{"compound": "Au3Li2F6", "space_group": "C2/m", "method": "GGA-PBE", "mean distance from the Au site to its first shell of neighbours [Å]": 2.150}